DFT-r2SCAN gives Lu₆WO₁₂ in R3̄ a highest polar LO phonon frequency of 696 cm-1.